r²SCAN gives an O atom (bonded to 2 In and 1 Ga; 3.15 Å from the defect) at an O vacancy (charge 0; the missing O was bonded to 2 In, 1 Ga and 1 Zn; nearest metals Zn at 1.8 Å, In at 1.9 Å, In at 2.7 Å, Ga at 3.3 Å and Ga at 3.5 Å) in amorphous InGaZnO4 quenched at 270 K/ps (remark: such values missed their lab check; a learned potential made the glass; includes a lasting rearrangement of the glass) an oxygen-17 quadrupolar coupling C_Q of 5.53 MHz and an EFG asymmetry parameter η of 0.29.